Computed values

At the PBEsol level, orthorhombic Li$_{6}$Po$_{2}$Te (#71) shows a K$_{0}$ of 25 GPa.
According to r2SCAN, orthorhombic As$_{2}$In$_{5}$Sb$_{3}$ (#44) (remark: without LO-TO splitting) has a highest Γ-point phonon frequency of 210 1/cm.
At the r2SCAN level, KNaTe (P-62m) shows an a-axis lattice constant of 8.347 angstrom, a c lattice constant of 5.077 angstrom, a mass per unit volume of 3.084 g cm⁻³, a ⟨d$_{NN}$⟩ of 3.311 angstrom and a mean bond length at the Na site for 12-fold coordination of 3.641 angstrom.
According to MACE-MPA-0 (machine-learned potential), monoclinic Mg$_{2}$O$_{7}$Sb$_{2}$ (#12) has a lowest Γ-point phonon frequency excluding acoustic modes (imaginary reported as negative) of -43.86 1/cm.
According to PBEsol, YSc2In3S6 (C2/m) (remark: doubtful) has an average ε$_{∞}$ of 10.69 and a directionally averaged long-wavelength refractive index of 3.270.
According to r2SCAN, cubic IrMgScSi (#216) has a directional harmonic mean hole mass ⟨1/m$_{h}$*⟩⁻¹ of 0.422 m0.
At the PET-OMAD-S (machine-learned potential) level, tetragonal Hf$_{2}$Pt$_{3}$Sc (#123) (remark: without LO-TO splitting) shows a highest Γ-point phonon frequency of 223 1/cm.
According to BEEF-vdW, NaLa2TaSO5 (Pc) (remark: doubtful: it includes the strain energy of another functional's geometry) has a mixing energy relative to NaLa$_{2}$TaO$_{6}$ and NaLa$_{2}$TaS$_{6}$ in the P21/c structure of 25.31 meV per atom.
At the r2SCAN+rVV10 level, Mg2Co3Ga (R-3m) (+2% biaxial strain in the (0001) plane) shows a calculated E$_{gap}$ of 0.00 eV.
According to r2SCAN+rVV10, cubic Co$_{2}$CrIn (#225) has a near-Fermi-level density of states (DOS, window half-width ≈ 0.2 eV) of 0.890 states/eV per atom, a Fermi velocity averaged over the Fermi surface of 2.026 10⁵ m/s, a spin polarization around the Fermi energy of 24.68 % and a maximum site-projected spin moment of 2.118 Bohr magnetons.
At the LDA level, MAX-phase CGaTa$_{2}$ (biaxial ε$_{∥}$ = +2.4%, (0001) plane) shows a calculated E$_{gap}$ of 0.00 eV.
According to PBEsol+D3, Rb2FCl (R-3m) has an E$_{f}$ of -2.38 eV per atom.
At the PBEsol level, tetragonal GeYZn$_{2}$ (#123) shows a K$_{0}$ of 81 GPa.
At the LDA level, tetragonal Ag$_{2}$MgSe$_{4}$Si (#121) shows an E$_{f}$ of -0.44 eV per atom.
According to LDA, tetragonal CaSnTe$_{2}$ (#123) has a lowest Γ-point phonon frequency excluding acoustic modes (imaginary reported as negative) of 26.83 1/cm.
At the PBEsol level, tetragonal Mg$_{4}$O$_{5}$Zn (#139) (external pressure of 3 GPa) shows a lowest Γ-point phonon frequency excluding acoustic modes (imaginary reported as negative) of 130.8 1/cm, an average lattice thermal conductivity at 300 K of 23.52 W/m·K, a lattice thermal conductivity κ$_{⊥}$ (normal to c) at 300 K of 26.38 W/m·K and a κ$_{l}$,avg (300 K, no isotope scattering) of 24.75 W/m·K.
At the PBEsol level, tetragonal AlNi$_{2}$Y (#123) shows an elastic constant C$_{13}$ of 110.0 GPa, an elastic constant C$_{33}$ of 194.6 GPa, an elastic constant C$_{44}$ of 43.16 GPa, a direction-averaged ω$_{p}$ of 5.464 eV, an unscreened plasma energy in the basal plane of 5.325 eV and a Drude ħω_p (c-axis component) of 5.732 eV.
According to HISS, monoclinic MoSe$_{6}$SnW (#8) has a calculated E$_{gap}$ of 0.65 eV.
According to rMS-RPBEl, tetragonal AlBaGaS$_{4}$ (#125) has a volume of 27.2 Å³/atom.
According to HSE06, orthorhombic AsGaIn$_{3}$P$_{3}$ (#38) (biaxial ε$_{∥}$ = +2%, (001) plane) (remark: without LO-TO splitting) has a highest Γ-point phonon frequency of 331 1/cm.
According to MACE-MPA-0 (machine-learned potential), cubic InLaScZn (#216) has an E$_{f}$ of -0.37 eV per atom.
According to r2SCAN, cubic AtClH$_{8}$N$_{2}$ (#216) (external pressure of 3 GPa) has an a-axis lattice constant of 8.047 angstrom, a mass per unit volume of 3.589 g cm⁻³, a ⟨d$_{NN}$⟩ of 1.268 angstrom, a shortest bond length from H to its first coordination sphere of 1.031 angstrom, a d$_{max}$ from H to its first coordination shell of 1.032 angstrom and a volumetric strain of -11.38 %.
At the HSE06+D3 level, orthorhombic O$_{4}$Sn$_{3}$Zn (#38) (-3% biaxial strain in (001), no Poisson relaxation) shows a calculated E$_{gap}$ of 0.94 eV.
At the r2SCAN level, Ga2B2As3Sb (R3m) shows an E$_{f}$ of -0.05 eV per atom.
At the HSE06 level, monoclinic Ag$_{2}$SSe$_{3}$SiZn (#8) (-2.4% biaxial strain in (100), no Poisson relaxation) (remark: without LO-TO splitting) shows a highest Γ-point phonon frequency of 500 1/cm.
At the HSE06 level, hexagonal Al$_{5}$NiY$_{3}$ (#189) shows a near-Fermi-level density of states (DOS, window half-width ≈ 0.2 eV) of 0.254 states/eV per atom, a G$_{Hill}$ of 66.67 GPa, a VRH Young's modulus of 159.0 GPa, an elastic constant C$_{11}$ of 160.6 GPa, an elastic constant C$_{12}$ of 44.34 GPa and an elastic constant C$_{13}$ of 54.93 GPa.
At the r2SCAN level, orthorhombic NbSi (#63) shows a near-Fermi-level density of states (DOS, window half-width ≈ 0.2 eV) of 0.508 states/eV per atom, a Fermi velocity averaged over the Fermi surface of 5.484 10⁵ m/s, a direction-averaged ω$_{p}$ of 5.518 eV and a bulk resistivity × MFP, directional mean of 10.04 10⁻¹⁶ Ω m².
At the LAK level, monoclinic Cl$_{2}$H$_{2}$O$_{2}$PbSr (#8) shows a calculated E$_{gap}$ of 4.20 eV.
At the SevenNet-l3i5 (machine-learned potential) level, orthorhombic CrSi$_{8}$W$_{3}$ (#21) shows an elastic Debye temperature θ$_{D}$ of 407.6 K.
According to rVV10, tetragonal Bi$_{2}$OS$_{2}$ (#129) (biaxial ε$_{∥}$ = +1.5%, (110) plane) has a strain energy E$_{s}$ of 4.343 meV per atom and a mean in-plane normal stress in the tension-positive convention of 1.959 GPa.
According to PET-OMAD-S (machine-learned potential), MgZnSi (F-43m) (on the lattice of MgZnGa) has a lowest Γ-point phonon frequency excluding acoustic modes (imaginary reported as negative) of 216.0 1/cm.
According to PBEsol, trigonal sodium hexafluorozirconate (Na$_{2}$ZrF$_{6}$) (#162) has an E$_{f}$ of -3.36 eV per atom.